First-principles data

When Tl2AgGaF6 [Fm-3m] is calculated with HSE06, the calculated smallest direct gap is 4.57 eV. When Na$_{2}$BeSi$_{5}$O$_{12}$ [I-4] is calculated with r2SCAN, the calculated smallest direct gap is 5.37 eV.